Crystal & Space group & Functional & Mean distance from Si to its 6 nearest neighbours [Å] \\
\hline
SiSe2O6 & P21/c & DFT (r2SCAN) & 1.784 \\